Computed values

compound, case, theory, remark, result
amorphous In-Zn oxide (In:Zn = 1:5), "O atom (bonded to 2 In and 2 Zn; 2.95 Å from the defect) at an O vacancy (charge +2; the missing O was bonded to 2 In and 2 Zn; nearest metals Zn at 2.0 Å, In at 2.4 Å, Zn at 2.6 Å, In at 2.9 Å and Zn at 3.3 Å)", DFT (r2SCAN), such values missed their lab check; a learned potential made the glass, ¹⁷O quadrupolar coupling constant C_Q 1.97 MHz; electric field gradient asymmetry parameter 0.89
"amorphous multicomponent oxide with In, Ga and Zn cations in a mole ratio of 3:2:1", "O atom (bonded to 2 In, 1 Ga and 1 Zn; 3.19 Å from the defect) at an O vacancy (charge 0; the missing O was bonded to 1 In, 2 Ga and 1 Zn; nearest metals Ga at 1.8 Å, In at 1.8 Å, Zn at 2.5 Å, Ga at 2.5 Å and Ga at 3.5 Å)", DFT (r2SCAN), such values missed their lab check; a learned potential made the glass, ¹⁷O quadrupolar coupling constant C_Q 2.49 MHz; electric field gradient asymmetry parameter 0.65
amorphous In-Ga oxide (In:Ga = 1:1), "O atom (bonded to 1 In and 2 Ga; 2.93 Å from the defect) at interstitial H (charge -1; as a hydroxyl; nearest metals Ga at 2.4 Å, Ga at 2.6 Å, Ga at 2.6 Å, In at 2.7 Å and In at 3.4 Å)", DFT (r2SCAN), "such values missed their lab check; a learned potential made the glass; metals trap two of the electrons, and in HSE06 such forms are almost never as stable as charge +1", ¹⁷O quadrupolar coupling constant C_Q 4.31 MHz; electric field gradient asymmetry parameter 0.40
"amorphous multicomponent oxide with In, Ga and Zn cations in a mole ratio of 2:1:3", "O atom (bonded to 2 In and 2 Zn; 2.70 Å from the defect) at an O vacancy holding two H (charge 0; as two H on metals; the missing O was bonded to 4 In; nearest metals In at 2.2 Å, In at 2.3 Å, In at 2.4 Å, In at 2.8 Å and Zn at 3.0 Å)", LAK on r2SCAN geometries, "such values missed their lab check; a learned potential made the glass; the sign means little, as η is near 1", ¹⁷O quadrupolar coupling constant C_Q -3.21 MHz